Calculated properties

MoFe2ScN [P4/mmm] by DFT (r2SCAN) (remark: not the ground state) => ρ_calc 6.911 g/cm³, mean NN distance 2.151 angstrom, a 3.935 angstrom, lattice parameter c 4.137 angstrom, average Sc-site bond length (12 nearest neighbors) 2.831 angstrom
Zn2SeTe [R3m] by DFT (r2SCAN) => ρ_calc 5.466 g/cm³, mean NN distance 2.504 angstrom, a 4.170 angstrom, lattice parameter c 20.41 angstrom, average Zn-site bond length (4 nearest neighbors) 2.555 angstrom
Cs2ZnO2 [Ibam] by DFT (r2SCAN) => ρ_calc 5.323 g/cm³, mean NN distance 2.412 angstrom, a 7.211 angstrom, b-axis lattice constant 11.47 angstrom, lattice parameter c 5.478 angstrom, average Cs-site bond length (10 nearest neighbors) 3.333 angstrom
YFe2P2 [I4/mmm] by DFT (r2SCAN) => ρ_calc 6.353 g/cm³, mean NN distance 2.347 angstrom, a 3.796 angstrom, lattice parameter c 9.525 angstrom, average Fe-site bond length (4 nearest neighbors) 2.189 angstrom
Ni2P [Fm-3m] by DFT (r2SCAN) => ρ_calc 7.001 g/cm³, mean NN distance 2.252 angstrom, a 5.202 angstrom, average Ni-site bond length (4 nearest neighbors) 2.252 angstrom [measured: Ni2P (P-62m): density 7.331 g/cm³ (x-ray)]
PdSiSO2 [Pmma], at 4 GPa by r2SCAN+rVV10 => ρ_calc 5.803 g/cm³, mean NN distance 1.905 angstrom, average Pd-site bond length (4 nearest neighbors) 2.196 angstrom
Nb2Zr4B3C [C2] by DFT (r2SCAN) => ρ_calc 6.280 g/cm³, mean NN distance 2.290 angstrom, a 5.851 angstrom, b-axis lattice constant 9.915 angstrom, lattice parameter c 5.837 angstrom, conventional-cell β 111.6 degrees
Mn2CoAl [F-43m], under biaxial strain of +1.5% in the (110) plane by DFT (r2SCAN) (remark: doubtful: the run may have ended in a false, metastable or unconverged electronic or spin state) => ρ_calc 6.192 g/cm³, mean NN distance 2.547 angstrom, shortest Mn–neighbor distance in the first coordination shell 2.542 angstrom, longest Mn–neighbour distance in the first coordination sphere 2.606 angstrom
Al5P2Sb2As [P1] by DFT (r2SCAN) => ρ_calc 3.532 g/cm³, mean NN distance 2.448 angstrom, a 5.792 angstrom, b-axis lattice constant 7.070 angstrom, lattice parameter c 7.102 angstrom, As–neighbour distance averaged over the 4 closest atoms 2.474 angstrom
NbPtCuAl [F-43m] by DFT (r2SCAN) => ρ_calc 10.47 g/cm³, mean NN distance 2.692 angstrom, a 6.216 angstrom, average Nb-site bond length (8 nearest neighbors) 2.692 angstrom
YHfZr [P3m1] by DFT-PBEsol => ρ_calc 8.191 g/cm³, mean NN distance 3.126 angstrom, a 3.235 angstrom, lattice parameter c 8.023 angstrom, average Hf-site bond length (12 nearest neighbors) 3.220 angstrom
BaSrB2Se5 [P1] by DFT (r2SCAN) => ρ_calc 3.868 g/cm³, mean NN distance 2.212 angstrom, a 5.855 angstrom, b-axis lattice constant 6.542 angstrom, lattice parameter c 8.452 angstrom, average distance from the Se site to the atoms in its nearest-neighbour shell 1.956 angstrom
NaCl-type MgSe, under biaxial strain of -3% in the (001) plane by DFT (r2SCAN) => ρ_calc 4.386 g/cm³, mean NN distance 2.650 angstrom, shortest Mg–neighbor distance in the first coordination shell 2.650 angstrom, longest Mg–neighbour distance in the first coordination sphere 2.784 angstrom, perpendicular strain ε⊥ along the (001) normal 1.908 % [measured: unstrained MgSe (rock salt, Fm-3m): density 4.21 g/cm³]
BaAgGaSn2 [I-4m2] by DFT-PBEsol => ρ_calc 6.968 g/cm³, mean NN distance 2.971 angstrom, a 4.846 angstrom, lattice parameter c 11.21 angstrom, average Ag-site bond length (4 nearest neighbors) 2.787 angstrom
MnMg3Se4 [P-42m] by DFT (r2SCAN) => ρ_calc 3.535 g/cm³, mean NN distance 2.558 angstrom, a 5.930 angstrom, lattice parameter c 5.927 angstrom, average Mg-site bond length (4 nearest neighbors) 2.573 angstrom
VSi2I6 [C2/m] by r2SCAN+rVV10 => ρ_calc 4.786 g/cm³, mean NN distance 2.891 angstrom, a 15.37 angstrom, b-axis lattice constant 4.129 angstrom, lattice parameter c 9.865 angstrom, conventional-cell β 105.7 degrees